DFT results

Within r²SCAN+rVV10 with HSE06 band edges, Pd_{Ge} in cristobalite-like germanium diselenide (I-42d) is found to have a highest thermodynamically stable charge state of 1 e.
Interstitial Cr in MgZn7Se8 (F-43m) (an ordered alloy) was studied in HSE06 (remark: a lower state may be missing; a further charge may be stable; this method missed its lab check), where its highest thermodynamically stable charge state equals 2 e and its q_min (lowest stable charge state) equals 0.00 e.
Ru_{Al} in tetragonal InAlP2 (P-4m2) was studied in DD-RSH-CAM, where its highest thermodynamically stable charge state equals 1 e.
Within r²SCAN+rVV10 with HSE06 band edges, Mn_{Al} in cubic Al4Sb3As (P-43m) (ordered alloy) (remark: this method missed its lab check) is found to have a highest thermodynamically stable charge state of 0.00 e and a q_min (lowest stable charge state) of -1 e.
Within HSE06, Mn_{i} in orthorhombic silicon carbodiimide nitride (Si2CN4) (Aea2) (remark: a lower state may be missing; this method missed its lab check) is found to have a highest thermodynamically stable charge state of 2 e and a q_min (lowest stable charge state) of -2 e.
Within r²SCAN with HSE06 band edges, P on O's site in HfZrO4 (P-1) (an ordered alloy, on the 2i site with 1 Hf + 2 Zr + 1 O neighbours at a mean 2.20 Å) (remark: this method missed its lab check) is found to have a highest thermodynamically stable charge state of 7 e.
Within r²SCAN with HSE06 band edges, Mn_{i} in zinc-blende ZnSe (F-43m) (remark: a lower state may be missing; a further charge may be stable) is found to have a highest thermodynamically stable charge state of 2 e and a q_min (lowest stable charge state) of 0.00 e.
Within r²SCAN+rVV10 with HSE06 band edges, Mn on Sb's site in BiSbTe3 (P2/m) (an ordered alloy) (remark: a further charge may be stable; this method missed its lab check) is found to have a highest thermodynamically stable charge state of 0.00 e and a q_min (lowest stable charge state) of -1 e.
Within HSE06, Ir_{Pb} in galena (lead(II) sulfide) (remark: this method missed its lab check) is found to have a highest thermodynamically stable charge state of 1 e and a q_min (lowest stable charge state) of 0.00 e.
Pd_{i} in Aurivillius-phase strontium bismuth tantalate (Cmc21) was studied in HSE06 (remark: a further charge may be stable; a lower state may be missing; this method missed its lab check), where its highest thermodynamically stable charge state equals 4 e and its q_min (lowest stable charge state) equals 0.00 e.
Within HSE06, Zn_{i} in tetragonal Al2SbAs (P-4m2) (ordered alloy) (remark: a further charge may be stable; a lower state may be missing; this method missed its lab check) is found to have a highest thermodynamically stable charge state of 2 e and a q_min (lowest stable charge state) of 0.00 e.
Sb_{Te} in zinc-blende cadmium telluride (F-43m) was studied in r²SCAN+rVV10 with HSE06 band edges (remark: a further charge may be stable; this method missed its lab check), where its highest thermodynamically stable charge state equals 0.00 e and its q_min (lowest stable charge state) equals -1 e.
Within HSE06, Mg_{Si} in tetragonal GeSi3 (P-4m2) (chemically ordered alloy, 2g lattice site, coordination shell of 2 Si and 2 Ge with mean radius 2.38 Å) (remark: a further charge may be stable; this method missed its lab check) is found to have a highest thermodynamically stable charge state of 0.00 e.
Within DD-RSH-CAM, B on In's site in InAl7N8 (Cm) (an ordered alloy) is found to have a highest thermodynamically stable charge state of 1 e.
Within HSE06, Er on Zn's site in Zn4SeS3 (P-43m) (an ordered alloy) (remark: this method missed its lab check) is found to have a highest thermodynamically stable charge state of 1 e and a q_min (lowest stable charge state) of 0.00 e.
Pt on Zn's site in MgZnO2 (Pmc21) (an ordered alloy) was studied in r²SCAN with HSE06 band edges, where its highest thermodynamically stable charge state equals 2 e.
Within r²SCAN+rVV10 with HSE06 band edges, Pt_{i} in rhombohedral bismuth(III) selenide (R-3m) (remark: a lower state may be missing; a further charge may be stable; a charge may not be stable; this method missed its lab check) is found to have a highest thermodynamically stable charge state of 4 e.
Ba on Si's site in β-Si3N4 (P63/m) was studied in DD-RSH-CAM (remark: a further charge may be stable), where its highest thermodynamically stable charge state equals 1 e and its q_min (lowest stable charge state) equals -2 e.
Pd on Al's site in CuAu-ordered GaAlAs2 (P-4m2) (an ordered alloy) was studied in HSE06, where its highest thermodynamically stable charge state equals 1 e and its q_min (lowest stable charge state) equals -2 e.
As_{Zn} in cubic MgZn3Se4 (P-43m) (ordered alloy) was studied in r²SCAN with HSE06 band edges (remark: a charge may not be stable), where its highest thermodynamically stable charge state equals 2 e.
Within r²SCAN with HSE06 band edges, Pb on Al's site in Al7BN8 (Cm) (an ordered alloy, on the 4b site with 4 N neighbours at a mean 1.90 Å) (remark: this method missed its lab check) is found to have a highest thermodynamically stable charge state of 1 e and a q_min (lowest stable charge state) of -1 e.
Ag_{i} in cubic Mg3CdTe4 (P-43m) (ordered alloy) was studied in r²SCAN+rVV10 with HSE06 band edges (remark: a lower state may be missing), where its highest thermodynamically stable charge state equals 1 e.
Within r²SCAN with HSE06 band edges, Mg_{Ga} in cubic Ga3AlP4 (P-43m) (ordered alloy) (remark: this method missed its lab check) is found to have a highest thermodynamically stable charge state of 0.00 e and a q_min (lowest stable charge state) of -1 e.
Within HSE06, P_{O} in rhombohedral BTO (remark: a further charge may be stable; not checked against measurements) is found to have a highest thermodynamically stable charge state of 7 e and a q_min (lowest stable charge state) of -1 e.